## ordered Mg0.5Zn0.5O [R-3m], (11-20)-oriented surface, 6.0 Å slab
HSE06@PBE results
calculated band gap: 2.79 eV
experiment: Mg0.5Zn0.5O (alloy): band gap = 4.5 eV (film, metastable solid solution)

## CoIr3Si4 [Pm]
rSCAN results
calculated band gap: 0.00 eV

## Li2BiNbO6 [Amm2]
r2SCANh results
calculated band gap: 1.56 eV

## CdGePAs [R3m], (11-20)-oriented surface, 10.2 Å slab
r²SCAN results
calculated band gap: 0.23 eV